Calculated properties

We ran revTPSS on Sr2Ag2Pd2ZnGe3 [P-4m2] (1 + 1 superlattice) and found that its electronic density of states near the Fermi level (within about 0.4 eV) is 0.442 states/eV per atom.
When Cr5Ge [Cmmm] is calculated with r2SCAN, the heat of formation is 0.19 eV atom⁻¹.
We ran MACE-MPA-0 (machine-learned potential) on MoCr5Al2 [P-4m2] and found that its bulk modulus B is 182 GPa.
When tetragonal Zn2Rh3Cr [P4/mmm] is calculated with PBEsol+DMFT, the largest local d moment surviving at long times in the paramagnet is 2.441 μ_B and the maximum short-time (τ = 0) d-shell moment is 2.994 μ_B.
When a nanosheet of TlCaSCl is calculated with LAK, the calculated band gap E_g is 3.28 eV.
When Ag2In2SeSTe2 [R3m] (2 + 2 superlattice) is calculated with LDA (remark: doubtful: it includes the strain energy of another functional's geometry), the heat of formation is -0.18 eV atom⁻¹.
When hexagonal MoAs2 [P63/mmc] is calculated with LDA, the heat of formation is -0.16 eV atom⁻¹.
When tetragonal Rh2TiSi [I4/mmm] is calculated with PET-OMat-S (machine-learned potential), the volume is 13.8 Å^3/atom.
We ran PBEsol on tetragonal SrCsSb [P4/nmm] and found that its conduction-band effective mass is 0.21 m0.
When orthorhombic FeVNb [Pmmn] (2 + 2 superlattice) is calculated with PBEsol, the electronic density of states near the Fermi level (within about 0.4 eV) is 0.850 states/eV per atom, the polycrystalline shear modulus in the Voigt-Reuss-Hill approximation is 78.59 GPa, the Hill-averaged Young's modulus is 211.0 GPa, the Poisson's ratio (Voigt–Reuss–Hill average) is 0.342, the isotropic aggregate V_P is 6.316 km s⁻¹ and the polycrystalline shear wave velocity is 3.093 km s⁻¹.
We ran HISS on Mn2FeIr2CoAlGa [Pmm2] (1 + 1 superlattice) and found that its maximum local spin moment is 4.139 μ_B.
We ran HSE06 on tetragonal ordered ZnS0.25Se0.75 [I-42m] and found that its unit-cell edge length a is 5.632 angstrom, its cell length c is 11.26 angstrom, its crystal density is 4.933 g/cm^3, its mean nearest-neighbor separation is 2.402 angstrom and its Zn–neighbour distance averaged over the 4 closest atoms is 2.439 angstrom.